* rutile-type WO2(100) surface, d_slab = 5.0 Å: revPBE N(E) within ~0.2 eV of E_F 0.540 states/eV per atom